Simulation summary

Q: What does DFT (PBEsol) give for Cr4Mo(110) surface in I4/m (film thickness 9.1 Å)?
A: The surface energy γ is 3.7 J/m^2.

Task: estimate the hybrid DFT (HSE06) result for Pd6Y2B(0001) surface in R-3m (film thickness 4.6 Å) (remark: doubtful: it includes the strain energy of another functional's geometry).
Answer: surface energy γ 1.2 J/m^2

Q: What does DFT (LDA) give for PtTl2Cl5Br(100) surface in I4mm (film thickness 6.9 Å) (remark: doubtful: it includes the strain energy of another functional's geometry)?
A: The surface energy γ is 0.2 J/m^2.

Q: What does DFT (PBEsol) give for Ge9C(010) surface in Cm (film thickness 3.9 Å)?
A: The surface energy γ is 0.8 J/m^2.

Task: estimate the hybrid DFT (HSE06) result for Zn4HgTe5(100) surface in I-4m2 (film thickness 8.7 Å).
Answer: surface energy γ 0.2 J/m^2

Q: What does DFT (r2SCAN) give for the (001) surface of YScPd in Pnma (12.5 Å film)?
A: The surface energy γ is 1.2 J/m^2.

Q: What does PET-OMAD-S (machine-learned potential) give for In6Y2La(10-10) surface in P6/mmm (film thickness 22.1 Å)?
A: The surface energy γ is 0.7 J/m^2.

Task: estimate the r2SCAN+D3(BJ)-ATM result for NbCuK2Se4(100) surface in Fddd (film thickness 4.3 Å) (remark: doubtful: it includes the strain energy of another functional's geometry).
Answer: surface energy γ 1.0 J/m^2